Calculated properties

Calculations on an O vacancy with 2 N in place of 2 O beside it near the interface of orthorhombic HfO2(100) on amorphous SiO2 (0.7 Å into the orthorhombic HfO2 from interface 1) with r2SCAN meta-GGA (remark: one site in one model; involves a charge at which two N have bonded as N2 or its anion; the defect moves or rebonds away from this site; includes a wider rearrangement of the stack; its depth differs with its charge; the same calculation in HSE06 missed its lab check) yield an ε(+6/+4) above the valence band of orthorhombic-phase HfO2 of 0.70 eV.